Simulation summary

Task: estimate the DFT (r2SCAN) result for CaSb2SnO6 in R3 (+2.25% shear strain between [1-100] and [0001]) (remark: doubtful).
Answer: E(ε) − E(0) 0.522 meV per atom and tangential stress 0.442 GPa